Computed values

compound	case	method	remark	transition level above valence band of ZnO (+3/-1) [eV]
V_O+N near the a-Al2O3/ZnO(11-20) interface	z = 0.5 Å into ZnO, with z = 0 at interface 1	TASK	one site in one model; includes a wider rearrangement of the stack; the same calculation in HSE06 missed its lab check	0.27